Computed values

Calculations on the reaction GeH3SiH3(g) + H* → SiH3* + GeH4(g) (exchange with a surface group; the two bonds swap partners) at a surface Ge atom on hydrogen-passivated germanium (110) surface (A = 1.36 nm² per surface cell) with RPBE//r2SCAN+rVV10 (remark: not checked against measurements) yield an activation barrier (from the adsorbed state) of 2.23 eV, a transition-state energy (relative to the separated reactants) of 2.38 eV, a reverse barrier (from the adsorbed products) of 2.23 eV and an overall barrier (largest rise from any state to a later one, desorption included) of 2.38 eV.
Calculations on the reaction O-H* + ZrCl4 → O-ZrCl3* + HCl (first ligand exchange) on chlorinated α-Al2O3(0001) (terminal Cl density 5.1 nm⁻², bridging OH density 5.1 nm⁻²) (in-plane supercell area of 1.37 nm²) with r2SCAN+rVV10 (remark: this method missed its lab check on barriers) yield an activation barrier (from the adsorbed state) of 1.97 eV, a transition-state energy (relative to the separated reactants) of 1.57 eV and a reverse barrier (from an intermediate) of 0.27 eV.